Simulation summary

1. (100) IrSiTe surface in No. 14, 17.3-Å-thick slab: DFT-PBEsol ionization energy 5.13 eV